oxygen vacancy near the a-HfO₂/a-InGaZn₄O₇ interface, 2.9 Å into the amorphous InGaZn4O7 from interface 2, total charge +2, reaction: H in the O vacancy + H on a nearby anion → the vacancy + H2 by HSE06 (remark: one path at one site in one model; the reactants have a lower arrangement; not checked against measurements) => barrier for the forward reaction 0.83 eV, ΔE = E_final − E_initial 0.74 eV
regular Al-O bond near the a-Al₂O₃/a-InGaZnO₄ interface, 0.1 Å into the amorphous InGaZnO4 from interface 1, total charge 0, reaction: Al-O + H2 → Al-H + H-O by r2SCAN (remark: one path at one site in one model; the bonds that change differ from those named; a doubtful saddle; no saddle lies above both ends; not checked against measurements) => barrier for the forward reaction 1.68 eV, reverse reaction barrier 0.00 eV